Computed values

crystal & symmetry & method & result \\
\hline
CuAuSn & F$\bar{4}$3m, no. 216 & LDA & c$_{44}$ 22.15 GPa; Poisson's ratio ν$_{H}$ in the Hill approximation 0.417; aggregate compressional wave velocity V$_{P}$ 3.546 km/s; v$_{t}$ (polycrystal) 1.339 km/s; Θ$_{D}$ (elastic) 172.5 K \\
Pb$_{3}$CdTe$_{4}$ & P4/mmm, no. 123 & PET-MAD-S 1.6 (machine-learned potential) & c$_{44}$ 11.62 GPa; Poisson's ratio ν$_{H}$ in the Hill approximation 0.277; aggregate compressional wave velocity V$_{P}$ 2.961 km/s; v$_{t}$ (polycrystal) 1.644 km/s; Θ$_{D}$ (elastic) 169.2 K \\
Ga$_{4}$Al$_{2}$PSb$_{5}$ & P3m1, no. 156 & GGA-PBEsol & c$_{44}$ 27.86 GPa; Poisson's ratio ν$_{H}$ in the Hill approximation 0.264; calculated Vickers hardness (empirical relation) 4.666 GPa; aggregate compressional wave velocity V$_{P}$ 4.424 km/s; v$_{t}$ (polycrystal) 2.505 km/s; Θ$_{D}$ (elastic) 275.3 K \\
CaYS$_{2}$ & R$\bar{3}$m, no. 166 & PET-OMat-S (machine-learned potential) & c$_{44}$ 60.33 GPa; Poisson's ratio ν$_{H}$ in the Hill approximation 0.237; aggregate compressional wave velocity V$_{P}$ 6.017 km/s; v$_{t}$ (polycrystal) 3.535 km/s; Θ$_{D}$ (elastic) 416.4 K \\
YV$_{2}$Ge$_{2}$ & I4/mmm, no. 139 & SevenNet-0 (machine-learned potential) & c$_{44}$ 31.99 GPa; Poisson's ratio ν$_{H}$ in the Hill approximation 0.433 \\
Sr3Sc4O9 & R-3 & rigid-ion Morse (force field) & c$_{44}$ 55.35 GPa; Poisson's ratio ν$_{H}$ in the Hill approximation 0.288; aggregate compressional wave velocity V$_{P}$ 7.152 km/s; v$_{t}$ (polycrystal) 3.901 km/s; Θ$_{D}$ (elastic) 537.8 K \\
CaNi$_{3}$B & P4mm, no. 99 & SevenNet-l3i5 (machine-learned potential) & c$_{44}$ 24.80 GPa; Poisson's ratio ν$_{H}$ in the Hill approximation 0.387; aggregate compressional wave velocity V$_{P}$ 5.683 km/s; v$_{t}$ (polycrystal) 2.438 km/s; Θ$_{D}$ (elastic) 352.4 K \\
MgHgZn$_{2}$Se$_{4}$ & P3m1, no. 156 & MACE-MPA-0+D3(BJ) (machine-learned potential) & c$_{44}$ 13.31 GPa; Poisson's ratio ν$_{H}$ in the Hill approximation 0.361; aggregate compressional wave velocity V$_{P}$ 3.706 km/s; v$_{t}$ (polycrystal) 1.726 km/s; Θ$_{D}$ (elastic) 197.3 K \\